First-principles data

1. HfTiN(100) surface (Cmmm): r²SCAN WF 3.62 eV
2. Zr₃Co(10-10) surface (P-3m1): r²SCAN WF 3.60 eV
3. Sc4Se3S (P-3m1), (10-10) surface: r²SCAN WF 3.24 eV
4. lanthanum disilicide(11-20) surface (P6/mmm): r²SCAN WF 3.50 eV
5. CaAl2Ge2 (I4/mmm), (105) surface: r²SCAN WF 3.58 eV
6. SrPdSi(110) surface (P2₁3): r²SCAN WF 2.53 eV
7. Sc2N (P-3m1), (0001) surface: r2SCAN+rVV10 WF 4.44 eV
8. Ba5In2Bi6 (Pbam), (110) surface: r2SCAN+rVV10 WF 3.49 eV